Calculated properties

Q: What does r2SCAN give for InPTeZn (No. 160)?
A: The bulk modulus is 59 GPa.

Q: What does SevenNet-l3i5 (machine-learned potential) give for CaHMnP (No. 186) (remark: not the ground state)?
A: The bulk modulus is 40 GPa.